* Ni3Sr4C5 in No. 12, (401)-oriented surface, spin polarisation off: r2SCAN meta-GGA γ_surf 0.91 J/m2
* rock-salt CsF in No. 225, (110)-oriented surface: r²SCAN+rVV10 γ_surf 0.33 J/m2
* PoO2 in Fm-3m, (311) surface: r2SCAN meta-GGA γ_surf 0.55 J/m2
* NdRhIn2 in Cmcm, (170) surface: r2SCAN meta-GGA γ_surf 1.00 J/m2
* Pd4MgH4 in No. 87, (301)-oriented surface: r2SCAN meta-GGA γ_surf 1.02 J/m2
* AgTe5 in No. 63, (001)-oriented surface: r²SCAN+rVV10 γ_surf 0.28 J/m2
* GaFeCo2 in No. 225, (331)-oriented surface: r2SCAN meta-GGA γ_surf 2.45 J/m2
* Ca2Ge in No. 62, (011)-oriented surface: r2SCAN meta-GGA γ_surf 0.79 J/m2